potassium trichlorocadmate (KCdCl3) (Pnma) by r2SCAN+rVV10 -> bulk modulus 27 GPa
Hf3Tl2C2 (P-3m1) by DFT-r2SCAN -> energy of formation -0.68 eV per atom
NaGaGe2Se6 (Cc) by r2SCAN+rVV10 -> energy of formation -0.60 eV per atom
Co2OsGe2As4 (P2_1/c) by DFT-r2SCAN -> bulk modulus 150 GPa
WSiO5 (P4/n) by r2SCAN+U -> shear modulus 55 GPa, Young's modulus 122 GPa
TiTcSi (P-62m), (10-10) surface by DFT (LDA) -> surface energy 3.15 J/m²
KTaMo2Se6 (P-62m) by r2SCAN+rVV10 -> shear modulus 24 GPa, Young's modulus 59 GPa
Hf13C8N3S3 (P3m1) by DFT-r2SCAN -> density 11.53 g/cm³, energy above competing phases 55 meV/atom, cohesive energy 7.58 eV/atom, states at Fermi level 0.18 per eV per atom
PmAlO3 (P6_3/mmc) by DFT-r2SCAN (remark: 4f moments left out) -> net moment 0.00 μB per atom
MnFeRh2 (Fm-3m) by DFT-r2SCAN -> largest atomic moment 3.87 μB, magnetisation 1.92 T, size of the spin polarisation at Fermi level 63 %, lead of parallel spins over the best other order 131 meV per magnetic atom
SrSi4O9 (P2_1), carriers: electrons by HSE06 with spin-orbit coupling where it matters, at 300 K -> density-of-states mass of the electrons in HSE06 0.49 mₑ
RbAuTiO3 (Imma) by DFT-HSE06 -> volume 25.0 Å³ per atom
SrAlSnN3 (Pmc21) by DFT-HSE06 -> energy of formation -0.69 eV per atom
Ta4Nb4NiBeSi2 (P4) by DFT-r2SCAN -> mean energy of a set of vacancies 2.86 eV
CsPd4Ge2Si (P4/mmm) by DFT-r2SCAN -> net moment 0.00 μB per atom
Ta2VN5 (Cmcm) by DFT-r2SCAN -> bulk modulus 219 GPa
TiV3Pt8 (Amm2), (010) surface by DFT-r2SCAN -> surface energy 2.20 J/m²
Ni26Bi15S16 (Pm) by DFT-r2SCAN (remark: the magnetic order is undecided) -> net moment 0.01 μB per atom
SnSiF6 (R-3m) by r2SCAN+rVV10 -> shear modulus 23 GPa, Young's modulus 62 GPa
Mg2Sn3Se7S (P2_13) by DFT-HSE06 -> calculated band gap 1.38 eV
Ba7Sr6Hg(O2)14 (P-1) by DFT-r2SCAN -> shear modulus 35 GPa, Young's modulus 91 GPa
Pr3AsO6 (P21) by DFT-r2SCAN (remark: 4f levels left out) -> calculated least direct gap 3.84 eV
hafnium metal (Hf) (Amm2) by DFT-r2SCAN -> density 13.08 g/cm³, energy above competing phases 99 meV/atom, cohesive energy 6.26 eV/atom, states at Fermi level 0.73 per eV per atom [experimental value: Hf (P63/mmc): cohesive energy 619 kJ/mol (0 K); Hf (hcp, P63/mmc): density 13.2 g/cm³]
TlNb3O8 (Immm) by DFT-r2SCAN -> density 5.39 g/cm³, energy above competing phases 14 meV/atom, cohesive energy 6.33 eV/atom
Zn3Rh2TiO8 (C2/m) by DFT-r2SCAN -> shear modulus 58 GPa, Young's modulus 158 GPa
Ni6IrSb (Fm-3m) by DFT-r2SCAN (remark: the magnetic order is undecided) -> largest atomic moment 0.62 μB, magnetisation 0.49 T, size of the spin polarisation at Fermi level 62 %, lead of parallel spins over the best other order 3 meV per magnetic atom
SnClF3 (I4_1/a) by DFT-r2SCAN -> volume 19.0 Å³ per atom
CsZr3Se6 (C2/m) by DFT-r2SCAN -> net moment 0.00 μB per atom
Nd3AsTe3 (I4132) by DFT-HSE06 (remark: 4f levels left out) -> calculated least direct gap 0.46 eV
(151)-oriented Ba3Cu2ScInO5Te2 surface (Cmcm) by DFT-r2SCAN -> work function 3.27 eV
zinc orthoperiodate (Zn5I2O12) (Pn-3) by DFT-HSE06 -> calculated band gap 2.69 eV
SrMg2As2 (P-3m1) by r2SCAN+rVV10 -> volume 24.8 Å³ per atom